When a C atom (in a molecule with no bond to the surface; bonded to 2 C and 2 Co) of intact adsorbed dicobalt hexacarbonyl tert-butylacetylene on amorphous SiO2 with 4.1 OH per nm² (coverage 0.69 per nm²) is calculated with r2SCAN ΔSCF on r2SCAN+rVV10 geometries (remark: its lab check passed, but had no case like this; one small patch, and a learned potential made the glass; the surface is metastable, as it has a lower form), the binding energy E_b of the carbon 1s level with respect to the vacuum level of the surface without adsorbates (calibrated to one measured line) is 289.72 eV.